Computed values

a Si vacancy near the interface of pseudomorphic Ge on Si(001), 2.1 Å into the Si from interface 1, at a site bonded to 4 Si by HSE06 (remark: one site in one model; one charge is only metastable; the defect moves or rebonds away from this site; a nearby site is lower; this method missed its lab check) → Fermi energy relative to the Ge VBM at which charge states -1 and -2 are equally stable 0.20 eV, E_c − E(-1/-2), Ge 0.24 eV, Fermi energy relative to the Si VBM at which charge states -1 and -2 are equally stable 1.17 eV, E_c − E(-1/-2), Si -0.04 eV
V_O defect in the interface region of GeO₂ on Ge(001), layer: amorphous GeO₂, distance from interface 1: 0.4 Å, bonded atoms: 2 Ge by TASK (remark: one site in one model; one charge is only metastable; not converged with the cell's size; the same calculation in HSE06 missed its lab check) → Fermi energy relative to the Ge VBM at which charge states +2 and +1 are equally stable -0.45 eV, Fermi energy relative to the Ge VBM at which charge states +2 and 0 are equally stable -0.55 eV
an O vacancy near the interface of Al2O3 on Ge(001), 0.4 Å into the amorphous Al2O3 from interface 1, the upper (001) face of Ge against Al2O3, at a site bonded to 1 Al + 2 Ge by TASK (remark: one site in one model; a metastable level in HSE06; includes a wider rearrangement of the stack; the carrier is trapped on other atoms nearby; its rebonding leaves an atom further out short of a bond; the same calculation in HSE06 missed its lab check) → Fermi energy relative to the Ge VBM at which charge states -1 and -2 are equally stable 0.48 eV
interstitial H in the HfO₂/Ge(001) interface region, 3.9 Å into the Ge from interface 1, the upper (001) face of Ge against HfO₂, bonded to 1 Ge at charge +1, bonded to 1 Ge at charge -1 by HISS (remark: one site in one model; one charge is only metastable; includes a wider rearrangement of the stack; not converged with the cell's size; its depth differs with its charge; the same calculation in HSE06 missed its lab check) → Fermi energy relative to the Ge VBM at which charge states +1 and 0 are equally stable 3.10 eV, Fermi energy relative to the Ge VBM at which charge states +1 and -1 are equally stable 1.89 eV
interstitial H in the SiO₂/Ge(001) interface region, 5.6 Å deep in the amorphous SiO₂ measured from interface #2, number of bonds: 1 to O for charge +1 e, 1 to Si for charge -1 e by r2SCAN (remark: one site in one model; one charge is only metastable; the same calculation in HSE06 missed its lab check) → Fermi energy relative to the Ge VBM at which charge states 0 and -1 are equally stable -0.16 eV